Simulation summary

## Hf2LuN2 in No. 166
r2SCAN results
bulk modulus: 192 GPa

## beta-In2Se3 in R-3m
r2SCAN results
magnetic moment: 0.00 μB per atom

## Ca24PdSn3O32 in Amm2, (010) surface
r2SCAN results
surface energy: 1.41 J/m²

## ordered Mg0.75Zn0.25O in No. 51
HSE06 with spin-orbit coupling where it matters, over all directions results
electron effective mass: 0.34 electron masses